DFT results

We ran HSEsol on Fe4Co2PtNi9 [Pmmm] and found that its mean density of states in a window of roughly ±0.4 eV centred on E_F is 0.210 states/eV per atom, its spin polarization ratio near the Fermi energy is -10.97 % and its largest local magnetic moment (spin contribution) is 3.479 Bohr magnetons. We ran r²SCAN on Ta8In2SnPbC4 [Imm2] and found that its mean density of states in a window of roughly ±0.4 eV centred on E_F is 0.431 states/eV per atom and its mixing enthalpy with respect to P-6m2 Ta4InSnC2 and P-6m2 Ta4InPbC2 is 1.955 meV atom⁻¹.